Simulation summary

Within r2SCAN+rVV10, the etch step (*O)2SiF2 + HF(g) + NH3(g) → (*O)SiF3 + *OH + NH3(g) (HF breaking the Si-O back bond, with NH3 as the proton's relay) on α-quartz SiO2(0001) with 9.7 geminal silanols per nm² (1.44 nm² cell) (remark: this method missed its lab check on barriers; a barrierless path may exist; a higher saddle may lie on the way; the saddle covers only a later part of the step) is found to have an energy barrier from the adsorbed state of 0.96 eV and a transition-state energy relative to the separated reactants of -0.60 eV.

The etch step (*Si)2(*SiH)Si(NH2) + HBr(g) → (*Si)2SiBr(NH2) + *SiH2 (HBr breaking the Si-Si dimer bond) on Si(100)-(2×1) fully covered by NH2–Si–Si–H dimers, all oriented the same way within the row (1.18 nm² supercell) was studied in r2SCAN+rVV10 (remark: this method missed its lab check on barriers; a higher saddle may lie on the way; a proton is already shared or passed in the adsorbed state), where its activation energy Ea with respect to the adsorbed reactant state equals 1.42 eV.

Within rev-vdW-DF2//r2SCAN+rVV10, the ligand transfer F* + CCl4 → Cl* + CFCl3, which hands Cl to a top Al atom (originally bonded to 2 O and 2 F) on amorphous Al2O3 with 7.2 F per nm² (1.11 nm² cell) (remark: r2SCAN+rVV10 missed its lab check on barriers; a higher saddle may lie on the way; a lower path may exist; one patch of a glass that a learned potential made; the saddle may be that of another motion; the surface is metastable, as it has a lower form) is found to have an energy barrier from the adsorbed state of 1.21 eV, a transition-state energy relative to the separated reactants of 0.71 eV, an Ea,rev (from the adsorbed products) of 1.00 eV and an Ea,overall (largest rise from any state to a later one, incl. desorption) of 1.21 eV.

Within HSE06-D3(BJ)//r2SCAN+rVV10, the etch step (*Ge)2(*GeH)Ge(OH) + H2O(g) + H2O(g) → (*Ge)(*GeH)Ge(OH)2 + *GeH + H2O(g) (H2O breaking the Ge-Ge back bond, with a second H2O as the proton's relay) on Ge(100)-(2×1), with one OH and one H on each dimer, and every OH on the same side of the row (at the Ge that starts bonded to O at 1.80, Ge at 2.44, Ge at 2.45 and Ge at 2.52 Å, whose 2.45 Å bond breaks, 1.28 nm² cell) (remark: r2SCAN+rVV10 missed its lab check on barriers) is found to have an activation energy Ea with respect to the adsorbed reactant state of 2.17 eV, a transition-state energy relative to the separated reactants of 0.83 eV and a reverse barrier height measured from the adsorbed product state of 0.94 eV.

Within HSE06-D3(BJ)//r2SCAN+rVV10, the reaction O-Sn(iPr)(NMe2)2* + H2O → O-Sn(iPr)(NMe2)(OH)* + HNMe2 (co-reactant's ligand exchange; following O-H* + Sn(iPr)(NMe2)3 → O-Sn(iPr)(NMe2)2* + HNMe2; the grafted Sn is bonded to one O of the surface) on hydroxylated rutile SnO2(110) at terminal and bridging OH coverages of 4.7 and 4.7 per nm² (surface cell area 1.29 nm²) (remark: r2SCAN+rVV10 missed its lab check on barriers; a lower path may exist; sensitive to the slab's thickness) is found to have an energy barrier measured from the adsorbed state of 0.52 eV and a transition-state energy relative to the separated reactants of -0.13 eV.

Within r2SCAN+rVV10, the etch step *AsH + HF(g) → F (on 1 In) + *AsH-H (HF splitting its H-F bond; once the site has reacted with 1 HF) on uncovered InAs (110) crystal face (1.57 nm² supercell) (remark: not checked against measurements; a higher saddle may lie on the way; the saddle covers only a later part of the step) is found to have an activation energy Ea with respect to the adsorbed reactant state of 1.17 eV and a transition-state energy relative to the separated reactants of -0.03 eV.

The reaction H2O(g) + H* → OH* + H2(g) (exchange with a surface group; the molecule's H atom bonds to the surface group's H atom, and the rest of the molecule stays on the surface) at a surface Al atom on H-covered AlN(0001) (H on three top atoms in four, 1.00 nm² cell) was studied in RPBE//r2SCAN+rVV10 (remark: not checked against measurements; a higher saddle may lie on the way; the saddle covers only a later part of the step; the saddle may be that of another motion), where its energy barrier measured from the adsorbed state equals 0.38 eV and its transition-state energy relative to the separated reactants equals -1.10 eV.

The etch step *HfF5 + *O + HF(g) + HF(g) → *HfF5-F + *O-H + HF(g) (HF splitting its H-F bond over HfF5 and O, with a second HF as the proton's relay) on m-HfO2(-111) fluorinated to 18.3 F per nm² (surface unit cell of 1.31 nm²) was studied in RPBE//r2SCAN+rVV10 (remark: not checked against measurements; other bonds change too; the barrier may be largely the molecule's release from another site; the surface is metastable, as it has a lower form), where its ETS − E_intermediate equals 1.27 eV.

The reaction RuCp2 → C10H9Ru* + H* (dissociative adsorption) on bare Ir(111) surface (surface cell area 1.02 nm²) was studied in RPBE//r2SCAN+rVV10 (remark: r2SCAN+rVV10 missed its lab check on barriers; a barrierless path may exist; the saddle may be that of another motion), where its energy barrier measured from the adsorbed state equals 0.07 eV, its transition-state energy relative to the separated reactants equals 0.51 eV, its barrier for the reverse reaction equals 0.04 eV and its overall activation energy, largest rise from any state to a later one equals 0.51 eV.

Within rev-vdW-DF2//r2SCAN+rVV10, the ligand transfer Cl* + Ga(CH3)3 → CH3* + GaCl(CH3)2, which hands CH3 to a top Mg atom (originally bonded to 5 Cl) on MgCl2(10-14) (1.56 nm² cell) (remark: r2SCAN+rVV10 missed its lab check on barriers; no saddle was found) is found to have an energy barrier from the adsorbed state of 1.71 eV and an Ea,overall (largest rise from any state to a later one, incl. desorption) of 1.71 eV.

The etch step *RhBr2 + *Br → RhBr3(g) (the Rh is an adatom, and takes Br from the terrace) on Rh(111) whose terrace holds 4.0 Br atoms per nm² (surface unit cell of 0.99 nm²) was studied in RPBE//r2SCAN+rVV10 (remark: not checked against measurements; a higher saddle may lie on the way; its electronic state is in doubt; r2SCAN+rVV10's magnetism here may be an artefact; the saddle may be that of another motion), where its E_act equals 0.23 eV and its Ea,rev (from the adsorbed products) equals 0.26 eV.

Within rev-vdW-DF2//r2SCAN+rVV10, the ligand transfer F* + TiCl4 → Cl* + TiFCl3, which hands Cl to a top Cd atom (originally bonded to 7 F) on CdF2 (111) surface (surface unit cell of 1.50 nm²) (remark: r2SCAN+rVV10 missed its lab check on barriers; a higher saddle may lie on the way) is found to have an energy barrier from the adsorbed state of 0.50 eV, a transition-state energy relative to the separated reactants of -0.71 eV and an Ea,rev (from the adsorbed products) of 1.06 eV.

The etch step ClF3(g) → ClF2 (on a further N) + F (on the site's own Si), with none of the surface's bonds parted (the first reaction of ClF3 near the Si-N back bond of (*N)SiF3; once the site has reacted with 2 HF) on amorphous Si3N4 with F and NH surface densities of 4.3 and 4.3 nm⁻², respectively (before the step the site Si has bonds of 1.57, 1.58 and 1.58 (to F) and 1.67 Å (to N), 1.16 nm² slab cell) was studied in HSE06-D3(BJ)//r2SCAN+rVV10 (remark: r2SCAN+rVV10 missed its lab check on barriers; another bond may react more easily; its edge-sharing tetrahedra may be unusually reactive; one patch of a glass that a learned potential made; one site of one small amorphous model; the surface is metastable, as it has a lower form), where its activation energy Ea with respect to the adsorbed reactant state equals 0.06 eV and its transition-state energy relative to the separated reactants equals -0.77 eV.

Within rev-vdW-DF2//r2SCAN+rVV10, the etch step SOCl2(g) → Cl (on 1 Zn) + SOCl (on 1 S) (SOCl2 breaking its S-Cl bond) on zinc-blende-structure ZnS(110), clean (surface unit cell of 1.22 nm²) (remark: not checked against measurements; the saddle may be that of another motion) is found to have an energy barrier from the adsorbed state of 0.21 eV, a transition-state energy relative to the separated reactants of -0.39 eV, a reverse activation barrier, Ea,rev of 0.03 eV and an overall energy barrier (largest energy rise from any state to any later state) of 0.21 eV.

The etch step (*Ge)(*Si)(*SiH)GeF + HF(g) → (*Si)(*SiH)GeF2 + *GeH (HF breaking the Ge-Ge back bond) on H-covered Si0.5Ge0.5(100) surface (2×1, 1 H on each dimer atom) (at the Ge initially bonded to F (1.77 Å), Si (2.40 Å), Si (2.47 Å) and Ge (2.44 Å), breaking its 2.44 Å bond, 1.22 nm² cell) was studied in HSE06-D3(BJ)//r2SCAN+rVV10 (remark: r2SCAN+rVV10 missed its lab check on barriers; one random arrangement of the alloy), where its activation energy Ea with respect to the adsorbed reactant state equals 1.93 eV, its transition-state energy relative to the separated reactants equals 1.45 eV and its reverse activation barrier equals 1.14 eV.

Within rev-vdW-DF2//r2SCAN+rVV10, the reaction O-H* + SnMe(NMe2)3 → O-SnMe(NMe2)2* + HNMe2 (first ligand exchange) on hydroxylated bixbyite In2O3(111) surface with a bridging OH density of 3.4 nm⁻² (surface cell area 1.78 nm²) (remark: r2SCAN+rVV10 missed its lab check on barriers; a barrierless path may exist; the saddle may be that of another motion) is found to have an Ea (relative to an intermediate) of 0.13 eV, a transition-state energy relative to the separated reactants of -1.20 eV and an activation energy of the reverse reaction starting from the adsorbed products of 0.45 eV.

The reaction Cl(g) + H* → HCl(g) (abstraction by a radical) at a surface Si atom on H:Si(111) surface (1.15 nm² surface cell) was studied in rev-vdW-DF2//r2SCAN+rVV10 (remark: r2SCAN+rVV10 missed its lab check on barriers; a lower path may exist; a state is metallic, and so sensitive to the k-mesh; other bonds change too; the surface has already gained unpaired spins), where its reaction barrier with respect to the adsorbed initial state equals 0.61 eV.

Within RPBE//r2SCAN+rVV10, the reaction Mg(C5H5)2(g) + H* → MgC5H5* + C5H6(g) (exchange with a surface group; the molecule's C atom bonds to the surface group's H atom, and the rest of the molecule stays on the surface) at a surface N adatom on GaN(0001)-2×2, N adatom structure, H-covered (surface cell area 1.05 nm²) (remark: not checked against measurements; the saddle covers only part of the step) is found to have an Ea,fwd, largest local-minimum-to-saddle rise of 1.56 eV and a reverse activation energy, taken as the largest rise from a minimum to a saddle point of 0.59 eV.

Within HSE06-D3(BJ)//r2SCAN+rVV10, the etch step (*NH)(*O)Si(OH)2 + H2O(g) → (*O)Si(OH)3 + *NH2 (H2O breaking the Si-N back bond, with a neighbouring group of the surface as the proton's relay; once the site has reacted with 1 H2O) on amorphous Si2N2O with 1.7 NH2, 3.4 OH and 3.4 NH per nm² (at the Si that starts bonded to O at 1.62, O at 1.63, O at 1.66 and N at 1.71 Å, whose 1.71 Å bond breaks, 1.18 nm² cell) (remark: r2SCAN+rVV10 missed its lab check on barriers; its edge-sharing tetrahedra may be unusually reactive; one patch of a glass that a learned potential made; one site of one small amorphous model; the surface is metastable, as it has a lower form) is found to have an activation energy Ea with respect to the adsorbed reactant state of 2.42 eV, a transition-state energy relative to the separated reactants of 1.69 eV and a reverse activation barrier of 0.70 eV.

The reaction O-H* + Ga(NMe2)3 → O-Ga(NMe2)2* + HNMe2 (first ligand exchange) on hydroxylated wurtzite ZnO(0001), with 5.6 bridging OH per nm² (1.08 nm² cell) was studied in HSE06-D3(BJ)//r2SCAN+rVV10 (remark: r2SCAN+rVV10 missed its lab check on barriers; a higher saddle may lie on the way; a more strongly bound state lies off this path; the polar slab has an unscreened field), where its energy barrier measured from the adsorbed state equals 0.71 eV.

Within ωB97M-V//r2SCAN+rVV10, the ligand transfer F* + BBr3 → Br* + BFBr2, which hands Br to a top Ga atom (originally bonded to 5 F) on five-coordinate site of GaF3(01-12) (surface unit cell of 2.01 nm²) (remark: r2SCAN+rVV10 missed its lab check on barriers; a lower path may exist; the saddle may be that of another motion) is found to have an energy barrier from the adsorbed state of 0.10 eV, a transition-state energy relative to the separated reactants of -1.18 eV and an Ea,rev (from the adsorbed products) of 0.11 eV.

Within r2SCAN+rVV10, the etch step XeF2(g) → F (on 3 Ta) + XeF (near the surface, with no covalent bond to it) (XeF2 breaking its Xe-F bond) on clean Ta-terminated θ-TaN(0001) (surface unit cell of 0.89 nm²) (remark: not checked against measurements; no saddle was found; the surface is metastable, as it has a lower form) is found to have a barrier height measured from the initial state of the reaction path of 0.00 eV.

The reaction I* + H* → HI(g) (recombinative desorption) at two bonded surface atoms (Ge-I and Sn-H) on otherwise H-terminated Ge(110) (surface cell area 1.36 nm²) was studied in r2SCAN+rVV10 (remark: this method missed its lab check on barriers), where its E_act equals 1.60 eV, its activation energy of the reverse reaction starting from the adsorbed products equals 0.07 eV and its Ea,overall incl. desorption (largest energy increase from any state to a later one) equals 1.93 eV.